PBEsol on r2SCAN+rVV10 geometries run on freestanding (011)-oriented antipolar Pbca HfO2 thin film with a thickness of 5 cation layers, hkl relative to a 10.0 Å × 5.2 Å × 5.0 Å cell, unpassivated (remark: not checked against measurements) finished: parent-crystal ΔE vs. bulk monoclinic (P21/c) = 42.3 meV per cation
r2SCAN on r2SCAN+rVV10 geometries run on freestanding (001)-oriented nonpolar Pbcn ZrO2 thin film with a thickness of 2 cation layers, hkl relative to a 5.0 Å × 5.6 Å × 5.2 Å cell, unpassivated (remark: not checked against measurements) finished: parent-crystal ΔE vs. bulk monoclinic (P21/c) = 125.9 meV per cation
r2SCAN+rVV10 run on a free-standing (110) film of 6 cation layers cut from tetragonal (P42/nmc) Hf0.5Zr0.5O2, indexed on a 3.6 × 3.6 × 5.2 Å cell, Hf and Zr in alternate planes, with 1 HCl taken up on each face per 26 Å² cell (remark: not checked against measurements) finished: parent-crystal ΔE vs. bulk monoclinic (P21/c) = 94.9 meV per cation